First-principles data

the reaction Al(N(CH3)2)F* → Al(N(CH3)2)* + F* on Al/Co-terminated CoAl(110) | rev-vdW-DF2 (remark: this method missed its lab check) | activation barrier relative to the adsorbed reactant 0.99 eV